Simulation summary

Formula & Symmetry & System & Theory & Remark & Result \\
\hline
reaction Co(tmeda)Cl2* → Co(CH3N(CH2)CH2CH2N(CH3)CH3)Cl2* + H* on Si-terminated CoSi2(111) precovered with 6.1 Co per nm² & - & 1.49 nm² cell, tmeda: tetramethylethylenediamine & harmonic transition-state theory on r2SCAN+rVV10//rev-vdW-DF2 & the same calculation in rev-vdW-DF2 missed its lab check on clean surfaces' barriers; the barrier may be too high, as the path starts above the reactants' lowest state; may include the slab's own magnetism; may be too fast, as any rise to the separated fragments isn't counted & log10 of the reaction probability per collision from the gas (300 °C) 0.0 \\
Ta$_2$O$_5$ with an amorphous structure & - & one Ne atom, at one cell's bottleneck, in a ring of 5 Ta and 5 O atoms, centred 1.49 Å from the nearest atom of the undisturbed glass, closest contact Ne to O 2.24 Å & transition-state theory on r2SCAN+rVV10 & not checked against measurements; a learned potential made the glass; bonds of the glass change; the barrier is only a lower bound for its path; the top is approximate, as no saddle converged; uncertain by an order of magnitude or more; a real film may be far more permeable & log10 of the permeability in mol/(m s Pa) (that cell's, dilute gas, 25 °C) -41.5; log10 of the permeability in mol/(m s Pa) (that cell's, dilute gas, 200 °C) -31.3; log10 of the permeability in mol/(m s Pa) (that cell's, dilute gas, 400 °C) -26.2 \\
(01$\bar{1}$2) surface of α-AlF$_3$ at its hexacoordinate site & - & ligand transfer F* + Al(C2H5)3 → C2H5* + AlF(C2H5)2, which hands C2H5 to a top Al atom (originally bonded to 6 F), lateral cell area of 1.92 nm² & rev-vdW-DF2//r2SCAN+rVV10 & not checked against measurements; the product has a lower form & reaction energy (from the most strongly bound state found to the separated products) 2.75 eV \\
(10$\bar{1}$4) FeCl$_2$ & - & reaction Fe* + TMEDA(g) → Fe(TMEDA)* (TMEDA = tetramethylethylenediamine) at a top Fe atom (originally bonded to 5 Cl), lateral cell area of 1.50 nm² & RPBE//r2SCAN+rVV10 & not checked against measurements; its electronic state is in doubt & reaction energy of the ligand's uptake 0.10 eV \\
bilayer of GaSe-type GaInSe2 (Se-Ga-In-Se from the bottom) on GaSe-type GaInSe2 (Se-In-Ga-Se from the bottom) in AbbA CbbC stacking & - & anion positions in capital letters, lowest atomic plane first & optB86b-vdW & not checked against measurements & valence band maximum relative to the vacuum above -5.827 eV; conduction band minimum relative to the vacuum above -4.846 eV \\
a 6-atom Ta cluster on monolayer MoTe2 & - & lowest heaped or upright form & r2SCAN+rVV10 & the program warned about an electronic state & shortest Ta-Ta distance within the cluster 2.60 Å; shortest distance to a surface Te atom 2.73 Å; net Bader charge on the cluster 1.47 e; net Hirshfeld spin moment on the cluster 1.5 μB; adhesion energy against the free cluster frozen in this shape (positive if bound) 6.13 eV \\
first intermediate in the aqueous oxidation of the Si-Si bond of SiF3-SiF3 (a cluster model of silicon) by HO2⁻ & - & 3 further explicit waters, etchant at 1 mol/L, multistep oxidation; at this point: adduct & B3LYP-D4/C-PCM & - & Si-Si distance (bond to the leaving group) 2.381 Å; Si-O distance (new bond) 1.723 Å; angle between the new bond and the bond to the leaving group 91 degrees \\
Sc in place of one Si atom 4.4 Å below the Si-terminated tetragonal WSi2(112) surface & - & - & r2SCAN+rVV10 on rescaled rev-vdW-DF2 geometries & the same calculation in rev-vdW-DF2 missed its lab check on pure metals & substitution energy (Sc taken from solid Sc, Si returned to solid Si) 1.08 eV \\
gaseous BMe2(SMe) & - & name: (methanethiolato)dimethylborane & G0W0@ωB97X-D3(BJ)//ωB97X-D3(BJ) & - & binding energy of occupied level 1 (counted from the highest, with levels of like energy grouped) 9.6 eV; binding energy of occupied level 2 (counted from the highest, with levels of like energy grouped) 10.6 eV; binding energy of occupied level 3 (counted from the highest, with levels of like energy grouped) 11.4 eV; binding energy of occupied level 4 (counted from the highest, with levels of like energy grouped) 12.6 eV; binding energy of occupied level 5 (counted from the highest, with levels of like energy grouped) 13.8 eV; binding energy of occupied level 6 (counted from the highest, with levels of like energy grouped) 14.4 eV \\
freestanding ($\bar{1}$11)-oriented monoclinic Hf$_{0.5}$Zr$_{0.5}$O$_2$ (P21/c) thin film with a thickness of 6 cation layers & - & plane-by-plane Hf–Zr alternation, no passivation, Nd_Hf ×2 and V_O ×1 per 44 Å², dopants in the second cation plane & r2SCAN+rVV10 & not checked against measurements; includes a move of the O vacancy to the surface; the k-mesh can miss a band edge; 4f levels left out & ionisation energy (face near the dopants) 6.65 eV; ionisation energy (far face) 6.82 eV; electron affinity (face near the dopants) 2.61 eV; electron affinity (far face) 2.77 eV; calculated band gap (counting any surface states) 4.0 eV \\
aqueous [Ce(P$_2$O$_7$)(H$_2$O)$_6$]⁻ ion & - & square antiprismatic, doublet, ligand bound by 2 phosphoryl O; ligand, in any protonation state: pyrophosphate & B3LYP-D4/C-PCM with no outer waters & - & highest harmonic wavenumber 3840 cm-1 \\
amorphous In-Ga-Zn oxide (In:Ga:Zn = 5:1:6) & - & O atom (bonded to 2 In and 2 Zn; 3.47 Å from the defect) at an O vacancy holding one H (charge +1; as H on metal; the missing O was bonded to 2 In and 1 Ga; nearest metals Ga at 1.8 Å, In at 2.5 Å, In at 2.5 Å, Zn at 3.2 Å and In at 3.6 Å) & LAK on r2SCAN geometries & such values missed their lab check; a learned potential made the glass & quadrupole coupling C_Q of ¹⁷O 4.12 MHz \\
A-La$_2$O$_3$ & - & Sb-on-La substitution (SbLa), total magnetic moment 1 μB for q = +1 and 0 μB for q = 0 & HSE06 + one-dimensional multiphonon theory & one charge is never the lowest (negative U); the host also self-traps holes; depends on where the coupling is taken; such values missed their lab check badly, and real capture can be far faster & direct multiphonon capture cross-section at 300 K (hole capture at charge 0) 1e-15 cm²; direct multiphonon capture cross-section at 150 K (hole capture at charge 0) 5.7e-16 cm²; direct multiphonon capture cross-section at 450 K (hole capture at charge 0) 1.8e-15 cm²; direct multiphonon capture coefficient at 300 K (hole capture at charge 0) 8.1e-09 cm³/s; activation energy of the capture cross-section near 300 K (hole capture at charge 0) 0.03 eV \\
the aqueous cleavage of the Hf-O bond of HfF3-OHf(OH)3 (a cluster model of HfO2) by HF with H3O⁺ & - & 3 further explicit waters, etchant at 1 mol/L, its parts already together, a path on which the metal first binds the new group & ωB97M-V/SMD//B3LYP-D4 & this method missed its lab check; includes the metal's uptake of water; the metal may hold too few waters; forms with a further bridge, which can be much lower, were left out & Gibbs energy of the first transition state relative to the separated reactants (Hf-F forms, 25 °C) -134.1 kJ/mol; Gibbs energy of the intermediate relative to the separated reactants (with the bond whole and a new group other than water on the metal, 25 °C) -207.1 kJ/mol; Gibbs energy of the second transition state relative to the separated reactants (Hf-O breaks, 25 °C) -162.8 kJ/mol; Gibbs energy of the product complex relative to the separated reactants (25 °C) -197.4 kJ/mol \\
Ir(c-C(CHCH$_3$)CHCHCHCH)(CO)$_2$* → Ir(CO)$_2$* + c-C(CHCH$_3$)CHCHCHCH* on Ir(111) & - & - & harmonic transition-state theory on r2SCAN+rVV10//rev-vdW-DF2 & the same calculation in rev-vdW-DF2 missed its lab check on barriers; an adsorbate's ring lies on the surface, and has nearly left its metal & log10 of the forward rate constant in s⁻¹ (200 °C) 6.2; log10 of the forward rate constant in s⁻¹ (300 °C) 7.4; log10 of the forward rate constant in s⁻¹ (400 °C) 8.2 \\
RuTi & Pm$\bar{3}$m & F at an interstitial site (F$_{\mathrm{i}}$), F incorporated from HF with loss of H$_2$, at its preferred site coordinated to 2 Ru and 4 Ti & PBEsol on rescaled r2SCAN geometries & not checked against measurements & solution energy (without zero-point energy) 3.75 eV; solution energy (with zero-point energy from r2SCAN) 3.70 eV \\
cubic Y$_2$O$_3$ & Ia$\bar{3}$ & Zr–H complex (Zr$_{\mathrm{Y}}$–H$_{\mathrm{i}}$), q = 0, Y site (6 × O, 2.28 Å) & DFT (r2SCAN) & such values missed their lab check, which had only other elements & initial-state Y 3d binding-energy shift from the perfect crystal (one atom 2.0 Å from the defect's centre) 0.12 eV; initial-state Y 3d binding-energy shift from the perfect crystal (one atom 2.5 Å from the defect's centre) 0.03 eV; initial-state Y 3d binding-energy shift from the perfect crystal (one atom 3.4 Å from the defect's centre) 0.06 eV; initial-state Y 3d binding-energy shift from the perfect crystal (one atom 4.4 Å from the defect's centre) -0.02 eV \\
wurtzite AlN & P63mc & Ga on Al's site next to interstitial N, charge +1, Cs symmetry, local vibrational mode: the only one, mainly a stretch of N-N & DFT (r2SCAN) & - & isotope shift of the harmonic wavenumber (¹⁵N in place of ¹⁴N at the defect's N) -25.9 cm-1; isotope shift of the harmonic wavenumber (¹⁵N in place of ¹⁴N at an N 1.27 Å from the defect's N) -24.5 cm-1 \\
wz-GaN:Ca,Hf with 16.7% Ca and 16.7% Hf as percentages of all cation sites & - & (0001) epitaxial film, biaxial strain of -2%, alloy modelled by one Ga$_{32}$Ca$_8$Hf$_8$N$_{48}$ SQS, spatially uniform P reversal passing through hexagonal BN-like layers & DFT (r2SCAN) & not checked against measurements & switching barrier 408.6 meV per formula unit; energy of the reversed state relative to the start, with the dopants left in place -1.8 meV per formula unit; spontaneous polarization (half the charge switched along c) 123.7 μC/cm² \\
[La(C$_2$H$_3$O$_2$)(H$_2$O)$_8$]²⁺(aq) ⇌ [La(C$_2$H$_3$O$_2$)(OH)(H$_2$O)$_7$]⁺(aq) + H⁺(aq) & - & ligand, in any protonation state: acetate & ωB97M-V/SMD//B3LYP-D4 with no outer waters and a literature proton hydration energy & this method missed its lab check; the method's mean absolute error on like measurements is 4.1 log units & pKa at 25 °C 11.9; standard Gibbs energy of reaction at 25 °C 68.1 kJ/mol \\
beta-Ga$_2$O$_3$ & C2/m & Re-on-Ga substitution (ReGa), charge +4, on the Ga site with 4 O at 1.84 to 1.87 Å, atom: O with 1 Re at 1.74 Å, 1.7 Å from the defect & HSE06 ΔSCF on r2SCAN geometries & such values missed their lab check & core-level O 1s binding-energy shift (relative to the same site in the perfect crystal) 2.97 eV; core-level O 1s binding-energy shift (relative to the mean over O's sites in the perfect crystal) 3.07 eV \\
reaction Ru(EtCp)* + O* → Ru(cyclo[C(CHCH3)CHCHCHCH])* + OH* on Ru(0001) & - & - & harmonic transition-state theory on RPBE//rev-vdW-DF2 & an adsorbate's ring lies on the surface, and has nearly left its metal; the barrier may be too low, as DFT didn't follow the whole path & log10 of the backward rate constant in s⁻¹ (300 °C, per site at unit coverages) 13.1 \\
low-density amorphous structure of InGaZnO$_4$ at 5.24 grams per cubic centimetre & - & O atom (of a hydroxyl; neighbours Ga at 1.93 Å (which has 4 O), In at 2.36 Å (6 O), Zn at 2.44 Å (5 O); H at 0.967 Å; 0.97 Å from the defect) at interstitial H (charge +1; as a hydroxyl; nearest metals Ga at 2.5 Å, Zn at 2.7 Å, In at 2.9 Å, Ga at 3.0 Å and In at 3.0 Å) & r2SCAN with a full core hole & such values missed their lab check; a learned potential made the glass & shift of the onset of the O K-edge absorption (relative to the same atom without the defect) 1.80 eV; shift of the centroid of the O K-edge absorption (relative to the same atom without the defect) 0.77 eV \\
Si2N2O & Cmc21 & O on N's site, net spin 0 μB at charge -1 and 1 μB at charge -2, in a metastable form at charge -1 & r2SCAN + one-dimensional multiphonon theory with HSE06 coupling & one charge is never the lowest (negative U); such values missed their lab check badly, and real capture can be far faster & direct multiphonon capture cross-section at 300 K (electron capture at charge -1) 7.2e-24 cm² \\
oxygen-deficient ferroelectric o-phase Hf$_{0.5}$Zr$_{0.5}$O$_2$ (Pca2_1), uncompensated, O-site vacancy fraction 3.12% & - & (111)-oriented film at 0% epitaxial strain, biaxial, one Hf$_{16}$Zr$_{16}$O$_{62}$ special quasirandom structure, uniform switching in which polar layers become spacers and vice versa & r2SCAN+rVV10 & - & mean travel of the anions relative to the cations 0.583 Å; effective charge of an anion over its travel -2.02 e \\
amorphous Ga-Zn oxide (Ga:Zn = 1:5) & - & H atom (of a hydroxyl; nearest O at 0.966 and 2.21 Å; its O has Zn at 1.99 Å (which has 4 O), Zn at 1.99 Å (4 O), Zn at 2.03 Å (4 O)) at an O vacancy holding two H (charge +2; as one H on metal and a hydroxyl; the missing O was bonded to 2 Ga and 1 Zn; nearest metals Ga at 1.7 Å, Zn at 2.0 Å, Ga at 2.9 Å, Zn at 3.0 Å and Ga at 3.3 Å) & HSE06 on r2SCAN geometries & such values missed their lab check, which had only other elements; a learned potential made the glass & quadrupole coupling C_Q of ²H 0.301 MHz; field-gradient asymmetry η 0.02 \\
c-In$_2$O$_3$ & - & Au-on-In substitution (AuIn), at the In site with 6 O neighbors (average distance 2.19 Å), spin moment 1 μB in the +1 charge state and 0 μB in the 0 charge state, with the +1 charge state in a metastable structure & DD-r2SCAN & one charge is never the lowest (negative U); such values missed their lab check & vertical emission energy if radiative (electron capture at charge +1) 0.92 eV; vertical photoionization energy (electron release from charge 0) 2.93 eV \\
2H-stacked MoTe$_2$ (P63/mmc) in which iodine substitutes for 2.08% of the tellurium atoms (impurity density 5.4×10²⁰ cm⁻³) & - & layered bulk, neutral dopants in a periodic supercell, undoped r2SCAN+rVV10 lattice parameters, without SOC & TASK on r2SCAN+rVV10 geometries & not checked against measurements & magnetic moment per dopant 0.82 μB; magnetic moment on I 0.01 μB; magnetic moment on I's neighbors 0.89 μB \\
amorphous WO3 & - & reaction W-O + H2S → W-SH + H-O of one molecule with one W-O bond, at one 1.93 Å bond picked as typical, with the attacked W bonded to 6 O, and the leaving O to 2 W at an angle of 109° to the bond & rev-vdW-DF2 on r2SCAN+rVV10 geometries & not checked against measurements; a learned potential made the glass; its cells are open ones, with large voids; the search is unsure in glasses with a metal & energy of the molecule beside the bond before it reacts (relative to the free gas and the empty glass) -0.46 eV \\
IrAl & Pm-3m & randomly placed W atoms on Ir sites, 6.1 per 100 lattice sites, or 12% of the Ir sites, atoms at rest, averaged over directions & r2SCAN + Kubo-Greenwood on PBEsol geometries & spin-orbit coupling, which is left out, would probably raise it & residual resistivity 79.7 μΩ cm; residual resistivity per defect concentration 13 μΩ cm per % of sites \\
(111) surface of β-PbF$_2$ & - & reaction Pb(C2H5)2* → Pb vacancy + Pb(C2H5)2(g) at a top Pb atom (originally bonded to 7 F), lateral cell area of 1.35 nm² & RPBE//r2SCAN+rVV10 & not checked against measurements; a state may be metastable; includes a rearrangement of the surface; may include a rearrangement of the surface; the vacancy's form may be peculiar to r2SCAN+rVV10 & desorption energy of the etch product 0.18 eV \\
a-Ga-Zn-O (cation ratio Ga:Zn = 2:1) & - & Zn atom (bonded to 4 O at 1.90 to 2.26 Å), undefected host, quenched structure no. 4 & LAK on r2SCAN geometries & such values missed their lab check; a learned potential made the glass & quadrupole coupling C_Q of ⁶⁷Zn 24.3 MHz \\